* gas-phase dissociative electron attachment e⁻ + Ga(allyl)3 → Ga(allyl)2 + allyl⁻: r2SCAN-D4//ωB97X-D3(BJ) (remark: not checked against measurements) thermochemical reaction threshold ΔE(0 K) 1.78 eV